Calculated properties

r2SCAN meta-GGA gives V$_{2}$Fe$_{2}$PtNi$_{3}$ in I4mm a magnetization M of 0.9 μB/atom.
GGA-PBEsol gives MnNi2Al3 in P4/mmm a magnetization M of 0.0 μB/atom.
HSE06 hybrid DFT gives Mn2NiO8 in P-3 (spins 120° spiral) a magnetization M of 0.0 μB/atom.
rev-vdW-DF2 gives CrPd$_{2}$O$_{6}$ in C2/m (ferromagnetic order) a magnetization M of 0.2 μB/atom.
DFT-LDA gives Fe$_{3}$Ni in Cmmm a magnetization M of 1.9 μB/atom.
GGA-PBEsol gives Fe$_{5}$Ir$_{4}$ in I4/mmm (+2.4% shear, axes [110] and [001]) (remark: not the ground state) a magnetization M of 0.9 μB/atom.
When CrAs (zincblende, F-43m) is measured, the saturation moment per atom is 1.5 μB (film, 300 K, epitaxial on GaAs(001), field in plane, SQUID magnetometry). PBEsol+SOC gives CrAs in I41md a magnetization M of 1.4 μB/atom.
HSE06 hybrid DFT predicts that C5H10N2NiO8 in P-1 (at 4 GPa) has a magnetization M of 0.1 μB/atom.
rev-vdW-DF2 gives W$_{2}$MoVTe$_{8}$ in P3m1 (+0.75% isotropic strain within the (0001) plane) a magnetization M of 0.1 μB/atom.
HSE06 hybrid DFT gives Cs$_{2}$LiVI$_{6}$ in P$\bar{3}$m1 a magnetization M of 0.2 μB/atom.
HSE06 hybrid DFT predicts that Na$_{2}$CoSe$_{2}$ in Ibam (ferromagnetic alignment) has a magnetization M of 0.6 μB/atom.
GGA-PBEsol gives CsNiO$_{2}$ in Cmcm (antiferromagnetic order between adjacent (110) planes) a magnetization M of 0.0 μB/atom.
HSE06 hybrid DFT gives Sc$_{3}$Hf$_{3}$MnTeSe in P$\bar{6}$ (antiferromagnetic order between adjacent (10$\bar{1}$0) planes) a magnetization M of 0.0 μB/atom.
PBEsol+SOC predicts that AcFeO6Br in P312 has a magnetization M of 0.2 μB/atom.
r2SCAN meta-GGA predicts that Fe3Co5 in Pmm2 (on the lattice of Ir3Co5) (remark: doubtful: a control may not isolate what it is meant to, or may not be quite as described) has a magnetization M of 2.2 μB/atom.
BLYP gives Mn$_{6}$FeInO$_{2}$ in Fm$\bar{3}$m a magnetization M of 2.2 μB/atom.